Q: What does SCAN give for NaMoO$_3$ (Cmcm, #63)?
A: The net spin moment is 0.00 μB per atom.

Task: estimate the r²SCAN result for CaLuCuS$_3$ (Pnma, #62).
Answer: net spin moment 0.00 μB per atom

Task: estimate the r²SCAN result for rock-salt TaC (Fm$\bar{3}$m, #225).
Answer: density 14.43 g/cc, cohesion energy 8.47 eV/atom and electronic DOS g(E$_F$) 0.299 per eV per atom
Measurements on it find a density of 14.48 g/cm³ (theoretical (fully dense)) and a cohesive energy of 8.51 eV per atom (cubic, atomization energy from thermochemical data at 298 K).

Task: estimate the RPBE result for a (011)-oriented MoOsBe surface (Ima2, #46).
Answer: adsorption energy of atomic oxygen at the GGA-RPBE level -1.74 eV, adsorption energy of atomic nitrogen at the GGA-RPBE level -1.70 eV and RPBE adsorption energy of N relative to that of O 0.05 eV

Task: estimate the r²SCAN result for a neutral O vacancy ($\mathrm{V_{O}}$) in CaB$_5$O$_7$F$_3$ (Cmc2$_1$, #36) (O-rich growth conditions).
Answer: E$_f$ 5.85 eV

Q: What does r2SCAN+rVV10 give for Cs2SiTe3 (C2/m)?
A: The ΔH$_f$ is -0.84 eV/atom.

Task: estimate the r²SCAN result for TlTa$_4$Sb$_{11}$O$_{32}$ (P1, #1).
Answer: volume 13.4 Å³/atom

Task: estimate the r²SCAN result for MgHf$_3$Zn$_2$Al$_{18}$ (Pmmm, #47).
Answer: density 4.94 g/cc, energy relative to the most stable decomposition products 45 meV atom⁻¹, cohesion energy 3.88 eV/atom and electronic DOS g(E$_F$) 0.32 per eV per atom

Q: What does r2SCAN+rVV10 give for Zr$_5$Te$_4$ (I4/m, #87)?
A: The ΔH$_f$ is -0.98 eV/atom.

Task: estimate the r²SCAN result for ordered In$_{0.5}$Al$_{0.5}$S (C2/c, #15).
Answer: ΔH$_f$ -0.94 eV/atom

Task: estimate the r²SCAN result for GaBAs$_2$ (Pna2$_1$, #33).
Answer: volume 17.7 Å³/atom

Task: estimate the r²SCAN result for AgAu$_3$V$_4$O$_{16}$ (P$\bar{1}$, #2).
Answer: bulk modulus 22 GPa

Task: estimate the r²SCAN result for MgInAs (P21/m).
Answer: net spin moment 0.00 μB per atom

Q: What does r²SCAN give for La$_2$MgSi$_2$ (Immm, #71)?
A: The ΔH$_f$ is -0.64 eV/atom.

Q: What does r²SCAN give for ordered Cd$_{0.5}$Zn$_{0.5}$GeAs$_2$ (I$\bar{4}$, #82)?
A: The bulk modulus is 65 GPa.

Task: estimate the a learned potential, on slabs that it relaxed and DFT didn't result for KNa$_2$PO$_4$ (I$\bar{4}$2m, #121).
Answer: average surface energy of the equilibrium crystal shape from slabs relaxed with a machine-learned potential rather than DFT 0.53 J m-2, fractional contribution of the dominant facet family to the Wulff surface area, using MLFF-relaxed rather than DFT-relaxed slabs 97 %, equilibrium morphology flatness from MLFF-optimised slabs without DFT re-optimisation 1.1, elongation of the Wulff construction from slabs optimized with a machine learning interatomic potential but not with DFT 1 and sphericity of the equilibrium crystal shape from slabs relaxed with a machine-learning potential rather than DFT 0.86

Q: What does r²SCAN give for Ru$_3$Nb$_4$O$_{14}$ (P4$_2$/mnm, #136)?
A: The volume is 11.3 Å³/atom.

Task: estimate the r²SCAN result for CsZr4Ga2Sn2 (Cmmm).
Answer: volume 25.5 Å³/atom

Q: What does HSEsol give for ZnBeTe2 (R3m)?
A: The calculated direct band gap is 2.98 eV, the calculated electronic band gap E$_g$ with SOC included is 2.13 eV, the density is 5.50 g/cc and the energy relative to the most stable decomposition products is 33 meV atom⁻¹.

Q: What does PET-MAD, on structures that it relaxed and DFT didn't give for the (310) surface of Cu7Ge2 (C2/m) (remark: on (310), next to Cu)?
A: The dissociative adsorption barrier of gas-phase H$_2$ (MLIP, on MLIP-relaxed structures) is 0.38 eV, the energy of the H$_2$ dissociation transition state, optimised and evaluated with a machine-learned interatomic potential is 0.38 eV and the E$_{ads}$(dissociated H$_2$, adjacent fragments, MLIP//MLIP) is -0.73 eV.

Task: estimate the HSE06 result for CuTaO$_3$ (R$\bar{3}$, #148).
Answer: net spin moment 0.00 μB per atom

Task: estimate the r²SCAN result for Ge2Si (P-42m).
Answer: ΔH$_f$ 0.01 eV/atom

Task: estimate the r2SCAN+rVV10 result for the (101) surface of Zn4Sb2Te3 (P2221) (remark: may be polar).
Answer: surface energy per unit area 0.49 J m-2

Q: What does HSE06 give for BiSbSeS2 (Pnma)?
A: The calculated direct band gap is 1.57 eV and the calculated electronic band gap E$_g$ with SOC included is 1.09 eV.

Q: What does r2SCAN+U give for Gd7Cu16TaO32 (P2)?
A: The modulus of rigidity (G) is 69 GPa and the E is 183 GPa.

Q: What does r2SCAN+rVV10 give for a (001)-oriented GeNb$_2$Mo$_2$S$_8$ surface (Cmce, #64) (against: TiO2)?
A: The ionization potential (semilocal DFT) is 4.82 eV and the electron affinity (semilocal DFT) is 4.12 eV.

Q: What does r²SCAN give for Ta$_4$Tc (I4/m, #87)?
A: The net spin moment is 0.00 μB per atom.

Q: What does r²SCAN give for MgSeO$_3$ (Pnma, #62)?
A: The modulus of rigidity (G) is 62 GPa and the E is 152 GPa.

Task: estimate the PBEsol result for a (101)-oriented Nb$_6$O surface (Fddd, #70).
Answer: surface energy per unit area 2.53 J m-2

Task: estimate the r2SCAN+rVV10 result for a (113)-oriented Y$_4$In$_2$Se$_7$ surface (C2/m, #12) (remark: perhaps lowered by a distortion).
Answer: surface energy per unit area 0.73 J m-2

Q: What does r²SCAN give for a (100)-oriented Ti$_3$Ge surface (I$\bar{4}$, #82)?
A: The surface energy per unit area is 1.89 J m-2.

Q: What does r²SCAN give for Li2MgHfO4 (P-4m2)?
A: The modulus of rigidity (G) is 92 GPa and the E is 221 GPa.